With LDA, we obtain for S_Cl (site 3 of 6) in triclinic ferric chloride (FeCl3) in P1 (on 1 of 24 sublattice sites) a calculated max. energy gap near E_F of 0.328 eV and a calculated HOMO-LUMO gap of 0.328 eV.
Calculations on monoclinic Br2O2Pb4S in C2/m with HSE12+SOC yield a calculated band gap E_g of 2.38 eV.
Calculations on tetragonal CaMgSb (100) in I4/mmm (6.6 Å thick film) with PBEsol yield a work function φ of 3.63 eV.
Calculations on monoclinic Al2GaInMg2O8 in Cm with MACE-MPA-0 (machine-learned potential) yield an arithmetic mean of the Voigt and Reuss shear moduli of 80.15 GPa, an isotropic Young's modulus in the Voigt–Reuss–Hill (VRH) scheme of 206.2 GPa, a Γ-point frequency of the computational cell's topmost phonon branch of 677.2 1/cm, a mixing energy relative to Mg2GaAl3O8 and Mg2GaIn3O8 in the R3m structure of 43.50 meV atom⁻¹, a Poisson's ratio ν_H in the Hill approximation of 0.286 and a polycrystalline longitudinal elastic wave velocity v_l of 7.648 km s⁻¹.
Calculations on a thin (10-10)-oriented layer of AuIr2Mg3Y3 (ca. 13 Å thick, in the ordered crystal's own setting, outermost Y sites occupied by Sc) with HSE06 yield a calculated band gap E_g of 0.00 eV.
With LDA, we obtain for orthorhombic AuBaScTe3 (110) in Cmcm (4.2 Å thick film) (remark: doubtful: the cells may differ in a second way, such as a distortion that only some of them made, so their differences needn't come from the stated change) an electron affinity (EA) of 4.16 eV.
With PBEsol, we obtain for monoclinic aluminum niobate (AlNbO4) in C2/c a K_0 of 231 GPa.
Calculations on Br_Se (site 1 of 3) in monoclinic Cr7Se8 in C2/m (on 1 of 16 sublattice sites) with r2SCAN yield a near-Fermi-level density of states (DOS, window half-width ≈ 0.4 eV) of 0.471 states/eV per atom, a DOS spin polarization near E_F of 4.84 %, a total spin moment per cell of 7.556 Bohr magnetons and a maximum local spin moment of 3.582 Bohr magnetons.